ZrTi2Si2 in P4/mbm / PET-OMAD-S (machine-learned potential) / K0: 132 GPa
Pt3Ni2Au in P4/mmm / EAM (force field) / K0: 203 GPa